First-principles data

BiGaTeO6 [P312] | PBEsol | ε(0) 22